Calculated properties

crystal; space group; system; functional; remark; result
non-crystalline Zr₂Al₂O₇; -; reaction Zr-O + H2 → Zr-H + H-O of one molecule with one Zr-O bond, for one 2.21 Å Zr–O linkage taken as typical, its attacked Zr having 7 bonds to O and its outgoing O having 2 to Al and 1 to Zr, at 97° and 139° to the linkage; rev-vdW-DF2 on r2SCAN+rVV10 geometries; "barely checked against measurements; a learned potential made the glass; probably about 0.2 eV too low, to judge by coupled cluster on molecules; the search is unsure in glasses with a metal; includes the molecule's move from another atom, where it may react more easily; the attacked bond doesn't fully break; a higher saddle may lie on the way"; activation energy Ea from the lowest-energy pre-reaction state at the bond 1.36 eV
subsurface interstitial O under the stepped Rh(211) surface; -; the most weakly bound atom of an adsorbed layer of 9.9 O atoms/nm² (7 per cell), with the others left on the surface, most stable site up to 2.15 Å deep; rev-vdW-DF2; metastable, as a structure with another adatom moved lies lower; "maximum displacement of a substrate atom due to all O atoms in the supercell 1.00 Å; energy needed to deform the host lattice to accommodate all O atoms in the cell 3.95 eV"
bixbyite Y₂O₃; -; complex of a native oxygen interstitial and a native oxygen interstitial (Oᵢ–Oᵢ), charge 0, C1 symmetry, local vibrational mode: the highest of 2, mainly a stretch of O-O; PBEsol at r2SCAN's lattice; its lab check passed, but had no case like this; harmonic vibrational frequency 929 cm^-1
intergranular diffusion of Mg along the Σ5 (310)[001] symmetrical tilt boundary in fcc Cu; -; -; PBEsol; the same calculation in r2SCAN missed its lab check; ΔE for moving the solute from its most stable bulk Cu site to the segregation site (negative = downhill) -0.96 eV
regular Si-Si bond with added H and OH near the interface of SiO2 on Si0.75Ge0.25(001) strained to Si; -; 1.6 Å deep in Si₀.₇₅Ge₀.₂₅, measured from interface 1; HSE06; "one site in one model; its depth differs with its charge"; "spin-only total magnetic moment of the supercell, charge state +1 1 Bohr magnetons; Hirshfeld spin population of the most spin-polarized atom, Ge, charge state +1 0.51 Bohr magnetons"
perovskite PbTiO3; -; (110) film at +2% biaxial strain, space group P1, pseudocubic axes a ≤ b, single domain at 0 K and fixed strain; PBEsol; "the same calculation in r2SCAN+rVV10 missed its lab check; the cell is polar, so this may be a frozen ferroelectric's response"; "average total (electronic + ionic) dielectric constant 93.3; zero-frequency dielectric constant for E ⊥ film plane 72.0; static dielectric constant along a 82.5; static permittivity εb 51.9; static dielectric tensor component εcc 146"
initially unpassivated, dimerized germanium (100) in the buckled p(2×2) structure, after adsorbing 9.4 iodine atoms per nm²; -; reaction 1/2 I2(g) → I(surface), periodic surface cell, 1.28 nm² in area; RPBE//r2SCAN+rVV10; "r2SCAN+rVV10 missed its lab check on metals; a rebuilt layer, which a real surface needn't reach"; "average ΔE of reaction over the coverage range from zero to the present coverage -0.65 eV; mean energy of reaction for raising the coverage from 7.8 per nm² to this value -0.25 eV"
nitrogen vacancy near the interface of (0001)-oriented GaN with Al₂O₃; -; 0.9 Å from the Al₂O₃/N-face GaN(000-1) interface (interface 2), on the GaN side; TASK; "one site in one model; a lower state of another sort isn't counted; the same calculation in HSE06 missed its lab check"; Et − Ev (+3/+1), GaN 0.27 eV
(110) face of bare molybdenum; -; ordered monolayer of the alcohol C10H5F17O (R-OH → RO* + ½ H2, R = 1H,1H,2H,2H-perfluorodecyl), molecular coverage 2.86 nm⁻², 1 per periodic cell; optB88-vdW on rev-vdW-DF2 geometries; not checked against measurements; reaction energy per molecule relative to the uncoated surface and gas-phase molecules (negative = favorable) -2.92 eV
the reactant complex of the gas-phase abstraction Pt(CH3)2(CO)2 + OH → Pt(CH2)(CH3)(CO)2 + H2O; -; doublet; ωB97X-D3(BJ); -; "entropy change from the isolated reactants at 298 K and 1 bar -125.9 J/(mol K); length of the additional Pt-O bond between the two reactants 2.19 Å; Mayer bond index of the additional Pt–O bond joining the two reactants 0.66; Hirshfeld charge of the first reactant fragment 0.27 e; net spin population on the first reactant fragment 0.56"
orthorhombic HfSi₂; Cmcm; free-standing wire, 0.41 nm across and running along [001],, 3-atom HfSi₂ repeat unit; r²SCAN; "magnetic here, unlike the bulk, perhaps spuriously; functionals differ widely on its moments; another spin state competes"; "highest atom-resolved magnetic moment 0.80 Bohr magnetons; lowest site magnetic moment (largest moment taken as positive) 0.03 Bohr magnetons; sum of local magnetic moments per 3-atom cell 0.86 Bohr magnetons"
clean (111) surface of iridium; -; Ti atom (bonded to 4 I, and to 4 Ir of the surface) of intact adsorbed TiI4, adsorption density 0.98 nm⁻²; PBEsol ΔSCF on r2SCAN+rVV10 geometries; "its lab check passed, but had no case like this; partly dissociated, with a bond stretched by over 18%; its calibration, in a metal, may not carry over; at best metastable, as a reacted form is lower; less sure for a transition metal in a compound"; binding energy of the Ti 2p3/2 photoemission line (zero at the Fermi level, calibrated using one measured line) 454.46 eV
4H-SiC; P6₃mc; interstitial gold (Auᵢ), 4H polytype, charge 0, spin 1/2, about C1 symmetry, nucleus: Si with 4 C at 1.85 to 1.91 Å and 1 Si at 2.45 Å, 2.45 Å from the atom with the most spin; HSE06; "this charge is never the stable one; the isotropic part lacks core polarization"; "²⁹Si HFC Axx (principal value of smallest magnitude) -22.8 MHz; ²⁹Si principal hyperfine coupling constant (intermediate in magnitude) -23.2 MHz; ²⁹Si A-tensor eigenvalue of greatest magnitude -23.7 MHz"
gaseous GaMe2(OAc); -; name: (acetato)dimethylgallium; binary-encounter-Bethe (BEB) theory on G0W0 levels//ωB97X-D3(BJ); this method missed its lab check; maximum total electron-impact ionization cross section 17.2 Å²
bare m-HfO₂(001) surface; -; "surface Hf atom (bonded to 6 O, and to O of the adsorbate; 1.1 Å below the adsorbate-free surface's top heavy atom) beside intact adsorbed hexafluoroacetylacetone (enol), adsorption density 0.95 nm⁻²"; r2SCAN+rVV10; "the surface is metastable, as it has a lower form; at best metastable, as a reacted form is lower; a bond of the surface opens"; "shortest Hf–O bond length 2.00 Å; d_max(Hf–O) 2.30 Å; hafnium–oxygen bond distance to the adsorbate 2.23 Å"
the transition state of the gas-phase ligand exchange ScCl3 + SiF4 → ScCl2F + SiClF3; -; singlet path; ωB97X-D3(BJ); -; "r_Si–Cl (forming bond) 2.34 Å; Si–Cl Mayer bond order (forming bond) 0.66"
cubic ZrN; Fm-3m; one Ar atom captured by the N monovacancy, Ar with 6 Zr and 12 N neighbors; r²SCAN; rough, from a coarse k-mesh; relaxation volume ΔV_rel 13.9 Å³
substitutional sulfur on the carbon site in the vicinity of the polar-face 4H-SiC/SiO₂ interface; -; SiO₂ on silicon-face (0001) 4H-SiC, site in the SiC 1.2 Å away from interface 1, with 4 nearest-neighbour Si; TASK; "one site in one model; a metastable level in HSE06; the same calculation in HSE06 missed its lab check"; "+2/+1 CTL referenced to the 4H-SiC VBM 2.36 eV; +1/0 CTL referenced to the 4H-SiC VBM 2.30 eV"
ZnSe (space group F-43m) doped with 6.9×10²⁰ cm⁻³ Ga occupying 3.12% of the Zn sublattice; -; neutral dopants in a periodic supercell, undoped r2SCAN lattice parameters, without SOC; TASK on r2SCAN geometries; "not checked against measurements; its carriers are neither clearly free nor bound; the conduction band edge is ill-defined"; "shift of the lowest majority-spin component of the split CBM relative to the undoped CBM -0.670 eV; spectral weight of the lowest sublevel of the split conduction band edge (majority spin) 36 %; 2nd-lowest majority-spin CBM sublevel shift (doped minus undoped) 0.207 eV; spectral weight of level 2 (second-lowest in energy) of the split conduction band edge, majority spin 62 %"
otherwise clean GaAs(001)-β2(2×4) surface; -; "reaction SiH3* → SiH2* + H* (decomposition of an adsorbed fragment; the group's H moves to a surface As atom that is three or more bonds from its site, and its Si atom bonds to a surface Ga atom that is two bonds from its site) at a threefold atom at the trench's edge and the dimer atom that it bears (Ga-SiH3 and As-H), slab model with a 2.55 nm² lateral cell"; ωB97M-V//r2SCAN+rVV10; r2SCAN+rVV10 missed its lab check on barriers; "E_act 2.25 eV; energy barrier of the reverse step 1.27 eV"
normal spinel Al₂MgO₄; -; rhodium substitutional on magnesium (Rh(Mg)), μi = μi(pure element) for every species; r2SCAN with HSE06 band edges; not checked against measurements; "ΔHf (EF = E_VBM + Eg/2) 6.93 eV; favoured charge state with the Fermi energy at the middle of the band gap 0.00 e"
amorphous Ga₂O₃ (a-Ga₂O₃); -; "O atom (bonded to 3 Ga; 3.12 Å from the defect) at an O vacancy with one H 2.9 Å away (charge -1; as H on metal; the missing O was bonded to 3 Ga; the metals nearest to the vacant site are Ga at 1.3 Å, Ga at 1.6 Å, Ga at 2.6 Å, Ga at 3.5 Å and Ga at 3.5 Å)"; LAK on r2SCAN geometries; "such values missed their lab check; a learned potential made the glass; metals trap two of the electrons"; ¹⁷O quadrupole coupling constant (C_Q) 4.51 MHz
hydroxylated α-cristobalite SiO₂(101) (single silanols, 4.9 OH/nm²); -; "reaction La-O-H* + SiH(NMe2)3 → La-O-SiH(NMe2)2* + HNMe2 (next cycle's ligand exchange; following O-H* + LaCp3 → O-La(C5H5)2* + CpH and then O-La(C5H5)2* + H2O → O-La(C5H5)(OH)* + CpH and then O-La(C5H5)(OH)* + H2O → O-La(OH)2* + CpH; the grafted La is bonded to two O and two OH of the surface), simulation box cross-sectional area: 1.63 nm2"; r2SCAN+rVV10; "this method missed its lab check on barriers; a higher saddle may lie on the way; the reference surface relaxed to a lower form; the starting fragment isn't quite the equation's"; "ΔE‡ relative to the adsorbed reactants 0.55 eV; energy of the activated complex with the isolated reactants taken as zero -0.90 eV"
amorphous 1:1:2 indium-gallium-zinc oxide; -; "O atom (bonded to 1 Ga and 2 Zn; 4.00 Å from the defect) at an O vacancy holding two H (charge 0; as two H on metals; the missing O was bonded to 1 Ga and 2 Zn; nearest metals Ga at 1.9 Å, Zn at 1.9 Å, Zn at 2.1 Å, Zn at 3.1 Å and Ga at 3.3 Å)"; LAK on r2SCAN geometries; "such values missed their lab check; a learned potential made the glass"; ¹⁷O quadrupole coupling constant (C_Q) 3.78 MHz